Computed values

atomic H adsorbed on bare cubic TaN(100), distorted (coverage 0.65 per nm²) was studied in vdW-DF2 (remark: the same calculation in r2SCAN+rVV10 missed its lab check; distant slab atoms move, so it may depend on the cell's size; the thin slab distorts; the surface is metastable, as it has a lower form), where its electronic adsorption energy ΔE_ads, exothermic negative equals -2.95 eV and its adsorption energy using one-half the total energy of free H2 as the zero equals -0.50 eV.